Calculated properties

* YbAg3 intermetallic [I4/mmm, no. 139]: DFT (PBE) E_form -0.20 eV atom⁻¹
* magnesium antimonide (MgSb) [P6_3/mmc, no. 194]: DFT (r2SCAN) E_form -0.22 eV atom⁻¹
* ScCo2Be intermetallic [Fm-3m, no. 225]: DFT (r2SCAN) E_form -0.01 eV atom⁻¹
* lanthanum gold antimonide (LaAuSb) [P6_3/mmc, no. 194]: DFT (r2SCAN) E_form -1.12 eV atom⁻¹
* Rb2KTaOS3 [Cm, no. 8]: DFT (LDA) E_form -1.60 eV atom⁻¹
* scandium gold silicide (ScAuSi) [P-6m2, no. 187]: DFT (r2SCAN) E_form -0.80 eV atom⁻¹
* potassium silver oxide (KAgO) [Ibam, no. 72]: r2SCAN+rVV10 E_form -0.84 eV atom⁻¹
* LiIrS2 [P-3m1]: DFT (r2SCAN) E_form -0.89 eV atom⁻¹